tin-doped HfO2 in the polar Pca2_1 phase, Sn on 6.25% of cation sites, (001) film, 0% biaxial strain, Hf30Sn2O64 SQS cell, homogeneous polarization switching with polar and spacer layers interchanged | HSE06 on r2SCAN+rVV10 geometries | calculated band gap (at the transition state): 5.81 eV
AlN in the flat-layer P6_3/mmc-type hexagonal structure (planarity imposed), with Be on 12.5% and Zr on 12.5% of cation sites, fully relaxed Al36Be6Zr6N48 supercell, one special quasi-random structure | r2SCAN (remark: the same calculation in HSE06 missed its lab check) | calculated band gap (counting any defect levels): 1.48 eV
sphalerite-structure AlN:(Zn,Sn) with 8.33 at.% Zn and 8.33 at.% Sn relative to all cations, fully relaxed Al40Zn4Sn4N48 supercell, one special quasi-random structure | HSE06 on r2SCAN+rVV10 geometries (remark: this method missed its lab check) | calculated band gap (counting any defect levels): 3.17 eV
polar o-HfO2 co-doped on the cation sublattice with Ca (3.12%) and Mo (3.12%), fully relaxed Hf30CaMoO64 supercell, one special quasi-random structure | r2SCAN+rVV10 (remark: not checked against measurements) | calculated band gap (counting any defect levels): 2.01 eV
cerium-doped HfO2 in the polar Pca2_1 phase, Ce on 12.5% of cation sites, (001) film with εxx = εyy = -2% in the film plane, one Hf28Ce4O64 SQS supercell, homogeneous reversal via space group Pbcm, O atoms traversing the cation planes | HSE06 on r2SCAN+rVV10 geometries | calculated band gap (at the transition state): 3.88 eV
bilayer of MoSiGeN4 (N-Ge-N-Mo-N-Si-N from the bottom) on MoSi2N4 in AbBcBbA BaAcAaB stacking, sites labeled bottom to top, uppercase for anions and lowercase for cations, strained to the same lattice parameter | HSE06 on r2SCAN+rVV10 geometries (remark: not checked against measurements) | calculated band gap: 1.49 eV
monoclinic Hf0.5Zr0.5O2, space group P21/c, doped with sodium (6.25% of cation sites) and containing 4.69% compensating oxygen vacancies, fully relaxed Hf15Zr15Na2O61 supercell, one special quasi-random structure | HSE06 (remark: not checked against measurements) | calculated band gap (counting any defect levels): 5.25 eV
antipolar orthorhombic (Pbca) ZrO2 with La on 6.25% of the cation sites and Nb on 6.25% of the cation sites, clamped to the polar phase's (001) plane at 0% biaxial strain, in its own lowest orientation, one quasi-random Zr28La2Nb2O64 cell | HSE06 on r2SCAN+rVV10 geometries (remark: not checked against measurements) | calculated band gap (counting any defect levels): 4.59 eV
monoclinic (P21/c) ZrO2 with Ti on 12.5% of the cation sites, clamped to the polar phase's (001) plane at +2% biaxial strain, in its own lowest orientation, one quasi-random Zr28Ti4O64 cell | HSE06 on r2SCAN+rVV10 geometries (remark: not checked against measurements) | calculated band gap (counting any defect levels): 4.64 eV
Mg/Si co-substituted wurtzite GaN with cation-site fractions of 8.33% Mg and 8.33% Si, (0001) film, in-plane biaxial strain -2%, a single quasi-random Ga40Mg4Si4N48 configuration, best (lowest) unconstrained path found for reversing P in 48 f.u. | HSE06 on r2SCAN+rVV10 geometries | calculated band gap (at the transition state): 3.24 eV
antipolar Pbca phase of ZrO2 with Lu substituted on 6.25% of the cation sites and 1.56% of the O sites vacant for charge compensation, film constrained in plane to the (001) net of the polar phase, biaxially strained by 0%, own lowest-energy orientation, alloy modeled by one Zr30Lu2O63 SQS | r2SCAN+rVV10 (remark: not checked against measurements) | calculated band gap (counting any defect levels): 3.79 eV
sphalerite-structure AlN:(Mg,V) with 8.33 at.% Mg and 4.17 at.% V relative to all cations, fully relaxed Al42Mg4V2N48 supercell, one special quasi-random structure | HSE06 on r2SCAN+rVV10 geometries (remark: this method missed its lab check) | calculated band gap (counting any defect levels): 1.78 eV
parallel bilayer of CdI2-type ZnBr2 on GaSe in AbbA BcA stacking, sites labeled bottom to top, uppercase for anions and lowercase for cations, strained to the same lattice parameter | HSE06 on r2SCAN+rVV10 geometries (remark: not checked against measurements) | calculated band gap: 2.92 eV
polar o-ZrO2 co-doped on the cation sublattice with La (6.25%) and Ta (6.25%), (001) film, 0% biaxial strain, Zr28La2Ta2O64 SQS cell, homogeneous polarization switching with polar and spacer layers interchanged | HSE06 on r2SCAN+rVV10 geometries | calculated band gap (at the transition state): 5.49 eV
antipolar orthorhombic (Pbca) Hf0.25Zr0.75O2 with Ti on 3.12% of the cation sites, stress-free, one quasi-random Zr24Hf7TiO64 cell | r2SCAN+rVV10 (remark: not checked against measurements) | calculated band gap (counting any defect levels): 3.48 eV
rock-salt CaO with 4 Mg for Ca in 16 formula units, one quasi-random cell, stress-free, space group Cm | r2SCAN+rVV10 (remark: not checked against measurements) | calculated band gap: 4.53 eV
polar orthorhombic (Pca21) ZrO2 with Nd on 6.25% of the cation sites and compensating vacancies on 1.56% of the O sites, (111) film at -2% biaxial strain, one quasi-random Zr30Nd2O63 cell, lowest unconstrained path found for polarization reversal in 32 formula units | HSE06 on r2SCAN+rVV10 geometries (remark: 4f levels left out) | calculated band gap (at the transition state): 4.97 eV
layered hexagonal (held flat) BeO with Mg on 8.33% of the cation sites, stress-free, one quasi-random Be44Mg4O48 cell | r2SCAN (remark: the same calculation in HSE06 missed its lab check) | calculated band gap (counting any defect levels): 6.32 eV
anatase TiO2 with 1 Sc for Ti and 1 P for Ti in 16 formula units, lowest arrangement found, stress-free, space group P1 | DD-PBE0 on r2SCAN+rVV10 geometries (remark: not checked against measurements) | calculated band gap: 3.60 eV
HfO2 with the monoclinic P21/c structure and dual cation substitution by Sr (6.25%) and W (6.25%), fully relaxed Hf28Sr2W2O64 supercell, one special quasi-random structure | HSE06 on r2SCAN+rVV10 geometries (remark: not checked against measurements) | calculated band gap (counting any defect levels): 3.82 eV
antipolar Pbca phase of Hf0.5Zr0.5O2 with Lu substituted on 6.25% of the cation sites and 1.56% of the O sites vacant for charge compensation, film constrained in plane to the (111) net of the polar phase, biaxially strained by -2%, own lowest-energy orientation, alloy modeled by one Hf15Zr15Lu2O63 SQS | HSE06 on r2SCAN+rVV10 geometries (remark: not checked against measurements) | calculated band gap (counting any defect levels): 4.93 eV
rock-salt BaO supercell with 4 of its 16 Ba atoms replaced by Ca, SG P1, 1 SQS cell, unstressed | DD-PBE0 on r2SCAN+rVV10 geometries (remark: not checked against measurements) | calculated band gap: 4.15 eV
bilayer of GaSe-type In2SeTe (Se-In-In-Te from the bottom) in AbbA BaaB stacking, registry given bottom first, anions in caps | LDA (remark: not checked against measurements) | calculated band gap: 0.81 eV
Be/Ti co-substituted wurtzite AlN with cation-site fractions of 12.5% Be and 12.5% Ti, σ = 0, Al36Be6Ti6N48 SQS (one configuration), homogeneous P reversal, wurtzite → h-BN-like → inverted wurtzite | HSE06 on r2SCAN+rVV10 geometries | calculated band gap (at the transition state): 2.09 eV
polar orthorhombic (Pca21) HfO2 with Sc on 12.5% of the cation sites and compensating vacancies on 3.12% of the O sites, (111) film at 0% biaxial strain, one quasi-random Hf28Sc4O62 cell, uniform polarization reversal through the tetragonal structure | HSE06 on r2SCAN+rVV10 geometries (remark: the tetragonal structure is distorted) | calculated band gap (at the transition state): 5.71 eV
ZrO2 in the antipolar Pbca structure, dual-substituted on the cation sublattice with 3.12% Ca and 6.25% Nb, fully relaxed Zr29Nb2CaO64 supercell, one special quasi-random structure | HSE06 on r2SCAN+rVV10 geometries (remark: not checked against measurements) | calculated band gap (counting any defect levels): 4.70 eV
GaN in the flat-layer P6_3/mmc-type hexagonal structure (planarity imposed), with Zn on 8.33% and Ge on 8.33% of cation sites, fully relaxed Ga40Zn4Ge4N48 supercell, one special quasi-random structure | PBEsol (remark: the same calculation in HSE06 missed its lab check) | calculated band gap (counting any defect levels): 1.13 eV